Computed values

According to r²SCAN+SOC, the (112̄0) surface plane of rhombohedral InAl₃P₂As₂ (#160) (8.0 Å film) (remark: doubtful: it includes the strain energy of another functional's geometry) has a specific surface energy of 0.8 J/m2.
According to r²SCAN+SOC, the (101) surface plane of tetragonal Nb₃B₂ (#127) (7.2 Å film) (remark: doubtful: it includes the strain energy of another functional's geometry) has a specific surface energy of 3.4 J/m2.
At the HSE06 level, the (010) surface plane of monoclinic GaAlNSb (#9) (3.7 Å film) shows a specific surface energy of 0.2 J/m2.
According to PBEsol, the (110) surface plane of tetragonal MoIr₂Al (#123) (8.0 Å film) has a specific surface energy of 3.1 J/m2.